Computed values

At the RPBE level, interstitial-site O at the 70° asymmetric boundary joining (10 6̄ 4̄ 1) and (8 6̄ 2̄ 9̄) grain surfaces in Ru (hcp) (site ranked 2 of 137 by stability with a machine-learned interatomic potential (1 = most stable), 0.99 solute atoms/nm²) (remark: not checked against measurements) shows a segregation energy from its most stable site in bulk Ru (negative if bound) of -2.31 eV.